Calculated properties

We ran r2SCAN+rVV10 on YMnSi in P4/nmm, no. 129 (no spin) and found that its density is 5.37 g/cm³, its cohesive energy is 4.56 eV/atom and its states at Fermi level is 1.134 per eV per atom. In experiments on PtAl2 (Fm-3m), the density is 7.963 g/cm³ (X-ray). When fluorite-type platinum dialuminide is calculated with r2SCAN meta-GGA, the density is 8.06 g/cm³, the energy above competing phases is -32 meV/atom, the cohesive energy is 5.26 eV/atom and the states at Fermi level is 0.38 per eV per atom. We ran r2SCAN+rVV10 on Mg₂In₂S₅ in P-3m1, no. 164 and found that its density is 3.64 g/cm³, its energy above competing phases is 41 meV/atom and its cohesive energy is 3.86 eV/atom. As measured, YS (Fm-3m) has a density of 4.92 g/cm³ (cubic). We ran r2SCAN meta-GGA on B1 yttrium monosulphide and found that its density is 4.76 g/cm³, its energy above competing phases is -26 meV/atom, its cohesive energy is 5.79 eV/atom and its states at Fermi level is 0.45 per eV per atom. We ran r2SCAN+rVV10 on Nb₂PdTe₆ in P-31m, no. 162 (no spin) and found that its density is 7.11 g/cm³, its cohesive energy is 4.01 eV/atom and its states at Fermi level is 0.777 per eV per atom. We ran r2SCAN meta-GGA on LaTb18Os35Si36 in C2 and found that its density is 11.64 g/cm³, its energy above competing phases is 46 meV/atom and its states at Fermi level is 0.50 per eV per atom. We ran r2SCAN+rVV10 on ScTa₃O₉ in P2₁/m, no. 11 and found that its density is 8.06 g/cm³, its energy above competing phases is 41 meV/atom and its cohesive energy is 7.50 eV/atom. We ran HSE06 hybrid DFT on Ca16N8IF7 in P-1 and found that its density is 3.13 g/cm³ and its energy above competing phases is 65 meV/atom.